First-principles data

Task: estimate the r²SCAN result for W3NbTa6 [P4/mmm] (slab: large).
Answer: adsorption energy of H by r2SCAN -0.96 eV

Q: What does r²SCAN give for the (010) surface of MoTaTi [C2/m] (slab: large)?
A: The adsorption energy of H by r2SCAN is -1.15 eV, the adsorption energy of N by r2SCAN is -3.31 eV and the adsorption energy of H less that of N by r2SCAN is 2.158 eV.